Relaxed structures from a DFT study of the reaction Co(CO)3(NO)* → Co(CO)2(NO)* + CO* on Si-terminated CoSi2(111) precovered with 5.4 I per nm²

They can include metastable forms and reference structures, such as a clean host or a free molecule. Learned potentials proposed many of the starting structures, and made any amorphous part.

A slab (Co36I6Si72), relaxed in rev-vdW-DF2 with the first 54 atoms held:
114
Lattice="11.3475 0 0 -5.6737 9.8272 0 0 0 30" pbc="T T F"
Si 0 2.184 6
Si 3.783 2.184 6
Si 7.565 2.184 6
Si -1.891 5.46 6
Si 1.891 5.46 6
Si 5.674 5.46 6
Si -3.782 8.735 6
Si 0 8.735 6
Si 3.783 8.735 6
Co 1.891 1.092 6.772
Co 5.674 1.092 6.772
Co 9.456 1.092 6.772
Co 0 4.368 6.772
Co 3.783 4.368 6.772
Co 7.565 4.368 6.772
Co -1.891 7.643 6.772
Co 1.891 7.643 6.772
Co 5.674 7.643 6.772
Si 0 0 7.544
Si 3.783 0 7.544
Si 7.565 0 7.544
Si -1.891 3.276 7.544
Si 1.891 3.276 7.544
Si 5.674 3.276 7.544
Si -3.783 6.552 7.544
Si 0 6.552 7.544
Si 3.783 6.552 7.544
Si 1.891 1.092 9.088
Si 5.674 1.092 9.088
Si 9.456 1.092 9.088
Si 0 4.368 9.088
Si 3.783 4.368 9.088
Si 7.565 4.368 9.088
Si -1.891 7.643 9.088
Si 1.891 7.643 9.088
Si 5.674 7.643 9.088
Co 0 0 9.861
Co 3.783 0 9.861
Co 7.565 0 9.861
Co -1.891 3.276 9.861
Co 1.891 3.276 9.861
Co 5.674 3.276 9.861
Co -3.783 6.552 9.861
Co 0 6.552 9.861
Co 3.783 6.552 9.861
Si 0 2.184 10.633
Si 3.783 2.184 10.633
Si 7.565 2.184 10.633
Si -1.891 5.46 10.633
Si 1.891 5.46 10.633
Si 5.674 5.46 10.633
Si -3.782 8.735 10.633
Si 0 8.735 10.633
Si 3.783 8.735 10.633
Si 0.009 0.002 12.172
Si 3.775 0.001 12.172
Si 7.566 0.007 12.183
Si 1.891 3.26 12.172
Si 5.675 3.264 12.184
Si 9.454 3.264 12.184
Si -3.782 6.571 12.174
Si -0.015 6.561 12.172
Si 3.798 6.563 12.173
Co -1.907 5.463 12.947
Co 1.892 5.464 12.886
Co 5.691 5.464 12.945
Co 0.005 2.167 12.97
Co 3.777 2.168 12.969
Co 7.565 2.178 12.989
Co -3.782 8.749 12.997
Co -0.009 8.744 12.953
Co 3.794 8.747 12.954
Si 5.666 1.093 13.743
Si 9.46 1.093 13.746
Si 0.002 4.373 13.657
Si 3.779 4.373 13.656
Si 7.563 4.365 13.729
Si -1.894 7.645 13.714
Si 1.892 7.65 13.67
Si 5.673 7.644 13.714
Si 1.89 1.099 13.759
Si 1.88 5.482 15.134
Si 0.017 2.223 15.245
Si 3.743 2.223 15.246
Si -1.89 5.481 15.216
Si 5.65 5.481 15.215
Si -0.019 8.719 15.229
Si 3.78 8.72 15.229
Si 7.555 2.184 15.272
Si -3.794 8.775 15.271
Co -0.002 4.398 15.96
Co 3.762 4.398 15.96
Co 1.88 7.647 15.998
Co 5.651 1.075 16.111
Co 9.454 1.076 16.117
Co 7.553 4.331 16.088
Co -1.904 7.617 16.077
Co 5.662 7.616 16.077
Co 1.879 1.113 16.192
Si 7.552 6.539 16.523
Si -1.832 3.333 16.594
Si 5.59 3.331 16.594
Si 0.065 6.505 16.628
Si 3.692 6.504 16.628
Si 1.878 9.75 16.576
Si -1.902 9.814 16.576
Si 5.66 9.813 16.578
Si 1.88 3.431 16.673
I 5.668 1.761 18.707
I 9.441 1.767 18.711
I 7.555 5.069 18.669
I -1.689 8.213 18.695
I 5.444 8.211 18.697
I 1.88 1.86 18.769
